RPBE//rev-vdW-DF2 run on fragmentation of surface-bound Mo(NH2)(PF3)4 into surface-bound Mo(PF3)4 and NH2 on the (001) face of beta-Mo2N terminated by molybdenum and nitrogen (remark: this method puts whole depositions too far uphill) finished: ΔE_r (each adsorbed species calculated separately) = -0.53 eV
r2SCAN+rVV10 run on polar orthorhombic (Pca21) HfO2 with Y on 6.25% of the cation sites and Nb on 6.25% of the cation sites, (001) film at -2% biaxial strain, one quasi-random Hf28Y2Nb2O64 cell, uniform polarization reversal with oxygen crossing the cation planes, through Pbcm finished: mean displacement of the anion sublattice relative to the cation sublattice = 0.681 Å, effective charge of an anion over its travel = -1.97 e